* Si(001)-(2×1):H surface, band of the Si-H stretch of SiH2 bonded to two Si (4 modes per cell) at the reacting site before the step H* + H* → H2(g) (with both atoms from the first of two neighbouring top atoms that aren't dimerised (SiH-H and SiH-H); each site atom also has an outer H), in-plane cell area of 2.4 nm²: DFT-PBEsol harmonic wavenumber (intensity-weighted mean) 2096 cm-1